With PW91, we obtain for Pd2Pt2Al3Ge (P1) (remark: doubtful: it includes the strain energy of another functional's geometry) a mixing energy relative to Pd4Al3Ge and Pt4Al3Ge in the R3 structure of -14.48 meV atom⁻¹.